[transition-state theory on rev-vdW-DF2//r2SCAN+rVV10] bare Mo(110) surface, reaction [C6H17N2Si]* + Ru(EtCp)2 → EtCp* + [C6H17N2Si]Ru(EtCp)* (Ru(EtCp)2 = bis(ethylcyclopentadienyl)ruthenium) at a full inhibitor layer of bis(dimethylamino)dimethylsilane (bound by SiMe2(NMe2)2 → SiC6H17N2* + ½ H2; 2.0 per nm²), 1.54 nm² cell, gas at 10 Pa (remark: not checked against measurements; from a constrained structure, not a true saddle; with estimated vibrations): decadic logarithm of the rate coefficient in s⁻¹ for reaction out of the adsorbed state at 250 °C = -36.0
[ωB97M-V/SMD//B3LYP-D4] the aqueous cleavage of the Ga-As bond of Ga(OH)2(H2O)-AsH2 (a cluster model of GaAs) by water, 4 further explicit waters, in pure water, hydrolysis (remark: this method missed its lab check; the metal has fewer neighbors than in many solids, so may react far more easily than its film; the metal may hold too few waters; ωB97M-V's barriers on metals are below measured ones): ΔE‡_elec(gas) contribution to ΔG‡ (25 °C) = 115.6 kJ mol⁻¹, contribution of implicit solvation to the free energy of activation at 25 °C = -24.6 kJ mol⁻¹, zero-point vibrational energy (ZPVE) contribution to the Gibbs energy of activation at 25 °C = -13.4 kJ mol⁻¹, thermal enthalpy term ΔH‡_therm of the Gibbs energy of activation at 25 °C = -2.1 kJ mol⁻¹, contribution of the entropy of activation to ΔG‡ at 25 °C (−TΔS‡) = 5.7 kJ mol⁻¹
[DFT-r2SCAN] amorphous InGaZnO4, Ga atom (bonded to 5 O; 3.63 Å from the defect) at interstitial H (charge -1; as a hydroxyl; nearest metals Ga at 2.4 Å, In at 2.6 Å, Ga at 2.7 Å, Zn at 2.8 Å and In at 3.3 Å) (remark: not checked against measurements; a learned potential made the glass; it may ionize in a larger cell; metals trap two of the electrons, and in HSE06 such forms are almost never as stable as charge +1; without the cell's charged background, about 0.2 eV higher per unit of positive charge; with the core hole its sign may differ): initial-state Ga 1s binding energy relative to the average for gallium in the defect-free film = -0.07 eV, initial-state Ga 1s core-level shift (CLS) from the same atom's binding energy in the pristine structure = -0.11 eV
[DFT-HSE06] rutile germanium oxide (P4_2/mnm), Al-on-Ge substitution (Al_Ge), in its lowest form at each charge (remark: not checked against measurements): E(0/1−) - E_VBM = 0.24 eV, dε(0/-1)/dP, referenced to the VBM = -5 meV/GPa, pressure coefficient of EC − ε(0/-1) = 58 meV/GPa
[r2SCAN+rVV10] W adatom on free-standing single-layer hexagonal BN with a four-atom vacancy (one N plus its three nearest neighbours) whose 6 rim atoms are singly H-terminated (remark: this method missed its lab check): adsorption energy at the most stable site, relative to the isolated atom (positive = bound) = 0.41 eV, energy at the penetration transition state, referenced to the free atom = 0.81 eV, energy relative to bulk W at its deepest site = 7.94 eV, energy change on moving one W atom from the bulk to the transition state for crossing the sheet = 9.17 eV, relative energy of the deepest site (zero: adatom on pristine sheet) = -0.07 eV, transition-state energy of through-layer migration, adatom on the pristine layer as reference = 1.16 eV
[DFT-r2SCAN] amorphous In-Ga oxide (In:Ga = 2:1), In atom (bonded to 5 O; 3.47 Å from the defect) at interstitial H (charge -1; as H on metal; nearest metals In at 1.8 Å, In at 2.2 Å, In at 2.5 Å, In at 3.0 Å and In at 3.2 Å) (remark: such values missed their lab check, which had only other elements; a learned potential made the glass; usually not the lowest form at this charge; includes a lasting rearrangement of the glass): quadrupole coupling constant C_Q of ¹¹⁵In = 290 MHz, quadrupole asymmetry parameter η = 0.74
[rev-vdW-DF2] α-cristobalite SiO2(101) with 4.9 single silanols per nm², band of the Hf-O stretch of O bonded to Hf and Si (mixed with the O-Si stretch of SiH3 bonded to O; one mode per cell) at the reacting site after the step Hf-O-H* + SiH3(NiPr2) → Hf-O-SiH3* + HNiPr2 (earlier: HfCl4 binds at O-H and loses Cl as HCl, then H2O replaces the grafted group's Cl with OH, releasing HCl (three times)), 1.6 nm² cell (remark: such values missed their lab check in r2SCAN+rVV10; the product may have lower forms; less sure, as it couples to atoms that were held): harmonic wavenumber = 381 cm-1
[r2SCAN+rVV10] ZrO2 (amorphous), reaction Zr-O + HCl → Zr-Cl + H-O of one molecule with one Zr-O bond, at one 2.18 Å bond picked as typical, with the attacked Zr bonded to 7 O, and the leaving O to 3 Zr at angles of 102° and 103° to the bond (remark: this method missed its lab check on reaction energies; a learned potential made the glass; other bonds change too; the search is unsure in glasses with a metal; the molecule splits at another bond first; the attacked bond doesn't fully break): net reaction energy E_rxn (reference: molecule in vacuum and empty glass matrix, negative values favorable) = 0.92 eV
[r2SCAN+rVV10] ZnO:Se (wurtzite, 8.33% of anion sites substituted), stress-free, Zn48O44Se4 cell (remark: not checked against measurements): longitudinal bulk acoustic wave velocity along the c axis, open circuit = 6.34 km s⁻¹
[LAK on r2SCAN geometries] amorphous In-Ga oxide (In:Ga = 1:1), In atom (bonded to 5 O; 3.84 Å from the defect) at an O vacancy (charge 0; the missing O was bonded to 1 In and 3 Ga; nearest metals In at 1.5 Å, Ga at 1.6 Å, Ga at 2.7 Å, Ga at 2.7 Å and Ga at 3.1 Å) (remark: such values missed their lab check, which had only other elements; a learned potential made the glass; includes a lasting rearrangement of the glass): quadrupole coupling constant C_Q of ¹¹⁵In = -123 MHz
[DFT (LDA)] polar orthorhombic (Pca21) ZrO2 with Mg on 3.12% of the cation sites and compensating vacancies on 1.56% of the O sites, (111) film at 0% biaxial strain, one quasi-random Zr31MgO63 cell, uniform polarization reversal through the tetragonal structure (remark: not checked against measurements): ferroelectric switching energy barrier = 26.5 meV per formula unit, reaction energy of polarization switching, E_final − E_initial, without dopant rearrangement = 7.4 meV per formula unit, Ps along c (ΔP/2) = 51.5 μC/cm²
[DFT-HSE06] N substituting for the Si atom at a dangling-bond site (three C back bonds) near the interface between SiO2 and the polar faces of 4H-SiC, 0.8 Å into the 4H-SiC from interface 1, the Si face, (0001), of 4H-SiC against SiO2 (remark: one site in one model; one charge is only metastable; this method missed its lab check): ε(+2/+1) − E_VBM, 4H-SiC = -0.30 eV, ε(0/-1) − E_VBM, 4H-SiC = 3.25 eV, ε(-1/-2) − E_VBM, 4H-SiC = 3.33 eV
[ωB97M-V/SMD//B3LYP-D4 with no outer waters] the aqueous equilibrium [Fe(H2O)6]²⁺ + CH2N5⁻ ⇌ [Fe(CH2N5)(H2O)5]⁺ + H2O, ligand, in any protonation state: 5-aminotetrazolate (remark: this method missed its lab check; the method's mean absolute error on like measurements is 8.1 log units): base-10 logarithm of the binding constant K at 25 °C = 4.2, standard Gibbs free energy change for the reaction at 25 °C = -23.8 kJ mol⁻¹
[PBEsol ΔSCF on r2SCAN+rVV10 geometries] Si(111), with one H on each top Si atom, O atom (in C5H3F6O2; bonded to C, and to Si of the surface; accepting an H bond from O) of reacted hexafluoroacetylacetone (enol) (turned into C5H3F6O2 (with H from the slab, on Si)), coverage 0.87 per nm² (remark: its lab check passed, but had no case like this; other products may be lower): binding energy Eb of the oxygen 1s level with respect to the vacuum level of the surface without adsorbates (calibrated to one measured line) = 537.01 eV
[HISS] F_O in amorphous In-Ga-Zn-O (In:Ga:Zn = 1:2:1), at an O site originally bonded to Zn at 1.93 Å, Zn at 1.94 Å, Zn at 2.01 Å, Ga at 2.02 Å, Fermi level at the conduction band minimum, against ½F2 and ½O2 (remark: a learned potential made the glass; not checked against measurements; one site in one model): formation energy of the defect in the +1 charge state = -0.86 eV, formation energy of the defect in the -1 charge state = 0.28 eV
[transition-state theory on rev-vdW-DF2//r2SCAN+rVV10] bare W(110), reaction MoCl5 → MoCl4* + Cl* at a full inhibitor layer of 1,2,4-triazole (bound by triazole → C2H3N3*; 2.7 per nm²), less one molecule per cell,, 1.48 nm² cell, gas at 10 Pa (remark: not checked against measurements; the product can fall back, so it assumes a further step that takes 1 s; with estimated vibrations): log10 of the net rate per site in s⁻¹ at 250 °C, for this reaction in the absence of competing ones = -0.9, log10 of the net rate per site in s⁻¹ at 400 °C, for this reaction in the absence of competing ones = -0.5, log10 of the net rate per site in s⁻¹ at 550 °C, for this reaction in the absence of competing ones = -0.2
[DFT-PBEsol] nickel monosilicide (Pnma), MnP-type structure, axes b < a < c, in shear on (100) along [010], other stresses relaxed (remark: not well converged with the k-mesh, so an early peak may not be real): Cauchy shear stress at 1.4% shear strain = 1.95 GPa, Cauchy shear stress at 3.5% shear strain = 4.82 GPa, Cauchy shear stress at 7% shear strain = 9.36 GPa, Cauchy shear stress at 8.8% shear strain = 11.4 GPa, Cauchy shear stress at 10.5% shear strain = 13.2 GPa, Cauchy shear stress at 11.1% shear strain = 12.8 GPa
[r2SCAN ΔSCF on r2SCAN+rVV10 geometries] bare α-Al2O3(0001), Al atom (in CH3Al; bonded to C, and to 3 O of the surface) of reacted AlMe3 (split into CH3Al (on O) and 2 × CH3 (on Al)), coverage 0.73 per nm² (remark: its lab check passed, but had no case like this; other products may be lower): Al 2p3/2 binding energy shift relative to the substrate peak = 0.17 eV, initial-state contribution to the Al 2p3/2 core-level shift relative to the substrate peak = -0.06 eV, Al 2p3/2 XPS shift due to final-state effects, measured from the substrate's own peak = 0.23 eV
[PBEsol on r2SCAN+rVV10 geometries] 180° ferroelectric domain wall lying in the (10-10) plane of wurtzite Al0.667Zn0.167Hf0.167N, the zigzag inversion boundary IDB*, one random arrangement of 216 sites (remark: not checked against measurements): wall energy = 180 mJ/m², mean ΔEDW,mig (flat wall, single step) = 294 mJ/m²
[ωB97M-V/SMD//B3LYP-D4 with 12 explicit outer waters plus a DLPNO-CCSD(T) correction found without them] the aqueous equilibrium [Pb(OH)(H2O)4]⁺ ⇌ [Pb(OH)2(H2O)2] + H2O + H⁺ (remark: the same calculation in ωB97M-V/SMD missed its lab check; the method's mean absolute error on like measurements is 1.9 log units): pK_a at 25 °C = 9.0
[r2SCAN+rVV10] Si(001)-(2×1):H surface, apart from the reacting sites, reaction Si3H8(g) → SiH(SiH3)2* + H* (dissociative adsorption) at the two atoms of one dimer (bare Ge and bare Ge), 2.36 nm² cell: difference in zero-point energy between the transition state and the adsorbed state = -0.04 eV, zero-point correction to ETS, with the separated reactants as the zero of energy = -0.02 eV, zero-point energy correction to the adsorption energy before reaction = 0.02 eV, ΔZPE of reaction (separated reactants → product) = 0.04 eV
[PBE0-D3(BJ)] gas-phase reaction Al(CH3CH(CH2)CH3)I2 → AlHI2 + CH3C(CH2)CH3 (remark: the same calculation in ωB97M-V missed its lab check on main-group barriers; the saddle lies below the separated products): one-step enthalpy of activation, 298 K = 102.9 kJ mol⁻¹, S(TS) − S(reactants) at 298 K and 1 bar, single step = -23 J/(mol K)
[ωB97M-V/C-PCM//B3LYP-D4] HF-mediated Zr–O bond scission in the ZrO2 model cluster ZrF3-OZr(OH)3 in water, 3 further explicit waters, etchant at 1 mol/L, a path on which the metal first binds the new group (remark: this method missed its lab check; includes the metal's uptake of water; the metal may hold too few waters; forms with a further bridge, which can be much lower, were left out): Gibbs free energy of association of the separated reactants into the reactant complex at 25 °C = -113.4 kJ mol⁻¹, ΔG at 25 °C from the separated reactants to the first transition state (Zr–F bond formation with hydrogen transfer) = -95.0 kJ mol⁻¹, relative free energy of the pre-cleavage intermediate carrying a new non-aqua ligand on the metal (25 °C, sum of isolated reactants set to zero) = -193.5 kJ mol⁻¹, G_rel(TS2) at 25 °C (Zr–O bond rupture, isolated reactants = 0) = -129.5 kJ mol⁻¹, Gibbs free energy change from the separated reactants to the product complex at 25 °C = -126.8 kJ mol⁻¹
[B2GP-PLYP-D3(BJ)//ωB97X-D3(BJ)] the gas-phase dissociative electron attachment e⁻ + Ta(NtBu)Cl → Ta(NtBu) + Cl⁻ (remark: not checked against measurements): Eth (thermochemical, 0 K) = 1.00 eV
[ωB97X-D3(BJ)] the reactant complex of the gas-phase ligand exchange AlCl3 + Al(C2H5)3 → Al(C2H5)Cl2 + Al(C2H5)2Cl, singlet: ΔS(298 K, 1 bar) relative to separated reactants = -176.9 J/(mol K), additional inter-reactant Al–C bond distance = 2.30 Å, MBO of the extra Al–C bond between the two reactants = 0.34, additional inter-reactant Al–H bond distance = 2.01 Å, MBO of the extra Al–H bond between the two reactants = 0.16, Σq_Hirshfeld (atoms of reactant 1) = -0.01 e
[DFT-HSE06] monoclinic HfO2 (P21/c), interstitial B, net spin 0 μB at charge -1 and 1 μB at charge -2 (remark: one charge is never the lowest (negative U); such energies were too low in their lab check): vertical optical transition energy for electron ionization at q = -2 = 2.11 eV
[LDA on r2SCAN+rVV10 geometries] polar Pca2_1 Hf0.5Zr0.5O2(001) slab between the (110) faces of two platinum electrodes shorted together, 8 cation planes thick, ordered alloy, fcc Pt strained to fit the film, abrupt single-domain model, polarization counted from cubic fluorite (remark: the same calculation in HSE06 missed its lab check; the electrode is strained by up to 5.7%; an electrode reconstructed): conduction-band offset from the electrode Fermi level (P away from the interface) = 2.24 eV, φBn at the interface where P points from the film into the electrode = 2.69 eV, φBp at the interface where P points from the electrode into the film = 1.76 eV, hole injection barrier at the electrode to which the polarization points = 1.31 eV
[ωB97M-V/SMD//B3LYP-D4 with no outer waters] [Fe(CH4N2S)(H2O)5]³⁺(aq), octahedral, sextet, ligand bound by 1 S; ligand, in any protonation state: thiourea: IAO charge on Fe = 1.86 e, intrinsic atomic orbital charge on the thiourea ligand = 0.43 e, mean IAO partial charge on the H₂O ligands = 0.14 e, intrinsic atomic orbital (IAO) charge of the most positive hydrogen = 0.456 e, spin population at the Fe center = 4.29
[DFT (LDA)] rutile TiO2, (100) film strained 50% of the way to the lattice of WO2, space group Pnnm, the ideal rutile cell's axes, single domain at 0 K and fixed strain (remark: the same calculation in r2SCAN+rVV10 missed its lab check; undoped rutile TiO2 comes out much too soft): orientationally averaged static dielectric constant = 187, out-of-plane static dielectric constant = 130, zero-frequency relative permittivity along a = 130, total (electronic + ionic) dielectric constant along b = 214, zero-frequency relative permittivity for E ∥ c = 216
[DFT-r2SCAN] amorphous Ga-Zn mixed oxide with a molar Ga-to-Zn ratio of 5:1, Zn atom (with a share of the trapped electrons; neighbours O at 2.03, 2.03 and 2.04 Å; nearest metal Ga at 2.40 Å; 2.83 Å from the defect) at interstitial H (charge -1; as a hydroxyl; nearest metals Ga at 2.4 Å, Ga at 2.6 Å, Ga at 2.6 Å, Ga at 2.8 Å and Zn at 2.8 Å) (remark: a learned potential made the glass; it may ionize in a larger cell; metals trap two of the electrons, and in HSE06 such forms are almost never as stable as charge +1; includes a lasting rearrangement of the glass): excess s-electron population in the atomic sphere over that of the same atom in the absence of the defect = 0.10
[CCSD(T)//PBE0-D3(BJ)] gas-phase reaction Si(allyl)H3 → SiH3 + allyl (remark: not checked against measurements; the program warned about an electronic state): BDE_298 = 300.6 kJ mol⁻¹
[DFT (LDA)] wurtzite-structure AlN with 6.25% cation-site occupancy by zirconium and 2.08% charge-compensating metal-site vacancies, (0001) film at +2% biaxial strain, one quasi-random Al44Zr3N48 cell (remark: the same calculation in r2SCAN+rVV10 missed its lab check): ion-clamped dielectric constant perpendicular to c = 4.80, ε∞ parallel to c = 5.04